Calculated properties

With hybrid DFT (HSE06), we obtain for the point defect Fe_Y in yttrium aluminum garnet (YAG) a nearest-neighbor Fe-O distance (charge state -1) of 2.19 angstrom, a Fe off-site displacement, q = -1 of 0.23 angstrom, a nearest-neighbor Fe-O distance (charge state -2) of 2.17 angstrom and a Fe off-site displacement, q = -2 of 0.46 angstrom.

Calculations on the point defect Feᵢ in tetragonal zirconia with hybrid DFT (HSE06) yield a nearest-neighbor Fe-O distance (charge state -2) of 2.04 angstrom.

With DD-RSH-CAM, we obtain for the point defect Fe_Hf in HfZrO₄ (HZO) (space group P1̄) (chemically ordered alloy) (remark: this charge state isn't settled) a nearest-neighbor Fe-O distance (charge state 0) of 2.00 angstrom, a Fe off-site displacement, q = 0 of 0.13 angstrom, a nearest-neighbor Fe-O distance (charge state -1) of 1.95 angstrom, a Fe off-site displacement, q = -1 of 0.13 angstrom, a nearest-neighbor Fe-O distance (charge state -2) of 2.08 angstrom and a Fe off-site displacement, q = -2 of 0.08 angstrom.